DFT results

Formula, Space group, Case, Functional, Result
Mg2GeO4, Fd-3m, "ion: H, by: interstitial, directions: 1", "r²SCAN (on a learned potential's structures, which DFT didn't relax again where its forces were small, with any size correction from that potential's own relaxations)", diffusion barrier of interstitial hydrogen along the most favourable path 0.21 eV
LaBi₁₁W₄Te₄O₄₂, P1, -, r²SCAN+U, formation energy per atom -1.71 eV/atom